| compound | system | theory | remark | result |
|---|---|---|---|---|
| diamond (C) | substitutional platinum dopant (PtC), net spin 0 μB at charge +2 and 1 μB at charge +1 | r2SCAN | - | mass-weighted displacement ΔQ between the charge states (+2/+1) 1.51 amu^½ Å; largest displacement of an atom between the charge states (+2/+1) 0.11 Å |
| reaction Al(Me-amd)Cl* → AlCl* + Me-amd* on Al-terminated NiAl(100) | Me-amd: N,N'-dimethylacetamidinate | harmonic transition-state theory on rev-vdW-DF2 | this method missed its lab check on barriers | log10 of the forward rate constant in s⁻¹ (200 °C) 6.6; log10 of the forward rate constant in s⁻¹ (300 °C) 7.9; log10 of the forward rate constant in s⁻¹ (400 °C) 8.8 |